1. HfZrO4 [Pc], Sc on Hf's site next to interstitial H, net spin 0 μB at charge 0 and 1 μB at charge -1: DD-r²SCAN (remark: one charge is never the lowest (negative U); such values missed their lab check) vertical photoionization energy for electron emission from charge state -1 1.72 eV